Computed values

Compound  Space group  Functional  Shear modulus [GPa]  Modulus of elasticity in tension [GPa]
In₃SnTe₃I₂  No. 156  r2SCAN+rVV10  11  28